Computed values

formula	case	theory	200 °C forward rate constant, log10(k/s⁻¹)	300 °C forward rate constant, log10(k/s⁻¹)	400 °C forward rate constant, log10(k/s⁻¹)	log10(k_rev/s⁻¹) at 300 °C, per site at unit coverages
reaction tmm* → CH2C(CH)CH2* + H* on Ru(10-15)	tmm: trimethylenemethane	harmonic transition-state theory on RPBE//rev-vdW-DF2	6.0	7.2	8.1	4.9